single Br atom inserted into amorphous TiSi, in a single cell, at the most stable site, nearest Ti atoms at 2.56, 2.58, 2.61, 2.62, 2.77, 2.83 Å
functional: r2SCAN meta-GGA
remark: a most stable site has a host atom moved to another place, and a lower one may have been missed; a learned potential made the glass
atoms-in-molecules (AIM) net charge on the Br atom: -0.91 e
partial atomic volume Ω_Br (rough estimate): 21.1 Å^3
maximum host-atom displacement (Si atom): 3.54 Å

clean (111)-oriented Cu2O surface, Br atom (bonded to Cu of the surface) of reacted HBr (split into Br (on Cu) and H (on O)), 0.81 nm⁻² coverage
functional: r²SCAN on r²SCAN+rVV10 geometries
remark: another termination may be more stable; the surface is metastable, as it has a lower form; includes a rearrangement of the slab; other products may be lower
ground-state QTAIM charge of Br: -0.53 e
Bader charge of Br with the core hole (hole charge included): 0.10 e
Bader electron gain ΔN of the adsorbate in response to core ionization (overestimates the transferred charge): 0.38

clean (100)-oriented TiN surface, Br atom (in Br3Si; bonded to Si, and to Ti of the surface; one of 2 alike) of reacted SiBr4 (split into Br3Si (on Ti) and Br (on Ti)), 0.86 nm⁻² coverage
functional: r²SCAN on r²SCAN+rVV10 geometries
remark: other products may be lower
ground-state QTAIM charge of Br: -0.65 e
Bader charge of Br with the core hole (hole charge included): -0.02 e
Bader electron gain ΔN of the adsorbate in response to core ionization (overestimates the transferred charge): 0.50

an extra Br atom in amorphous MoN, in one cell, at the most stable site, with nearby atoms Mo 2.63, Mo 2.63, Mo 2.72, N 2.98, N 3.00 Å away
functional: r2SCAN meta-GGA
remark: a most stable site has a host atom moved to another place, and a lower one may have been missed; a learned potential made the glass
atoms-in-molecules (AIM) net charge on the Br atom: -0.53 e
partial atomic volume Ω_Br (rough estimate): 7.1 Å^3
maximum host-atom displacement (N atom): 3.07 Å

clean β-Si3N4(10-10) surface, Br atom (bonded to Si of the surface) of reacted HBr (split into Br (on Si) and H (on N)), 0.76 nm⁻² coverage
functional: r²SCAN on r²SCAN+rVV10 geometries
remark: other products may be lower
ground-state QTAIM charge of Br: -0.71 e
Bader charge of Br with the core hole (hole charge included): 0.07 e
Bader electron gain ΔN of the adsorbate in response to core ionization (overestimates the transferred charge): 0.22